Computed values

Compound; Case; Functional; ¹⁴N principal hyperfine coupling constant (smallest in magnitude) [MHz]; ¹⁴N principal hyperfine coupling constant (middle by magnitude) [MHz]; Principal ¹⁴N hyperfine coupling constant of largest magnitude [MHz]; Core polarisation term of the ¹⁴N isotropic HFCC [MHz]
wurtzite GaN; substitutional Ta on the Ga site, charge +1, spin 1/2, about Cs symmetry, nucleus: N with 3 Ga at 1.97 to 1.98 Å and 1 Ta at 2.02 Å, 2.02 Å from the atom with the most spin; HSE06 hybrid DFT; 0.05; -4.89; -4.96; -0.29
h-BN; pair made of a B vacancy and N on the B site, at the measured lattice, charge -2, spin 1/2, about C1 symmetry, nucleus: N with 1 N at 1.42 Å and 2 B at 1.44 to 1.47 Å, 1.42 Å from the atom with the most spin; HSE06 hybrid DFT; 2.53; -3.54; -3.91; -1.20
wurtzite AlN; pair made of substitutional Mg on the Al site and substitutional Mg on the Al site, charge +1, spin 3/2, about C1 symmetry, nucleus: N with 3 Al at 1.90 to 1.93 Å and 1 Mg at 2.12 Å, 3.27 Å from the atom with the most spin; HSE06 hybrid DFT; -4.43; -4.76; 24.5; -9.74
sinoite (Si2N2O); substitutional vanadium on the Si site, charge 0, spin 1/2, about C1 symmetry, nucleus: N with 2 Si at 1.71 to 1.72 Å and 1 V at 1.84 Å, 1.84 Å from the atom with the most spin; HSE06 hybrid DFT; -3.86; -6.60; -10.1; 1.16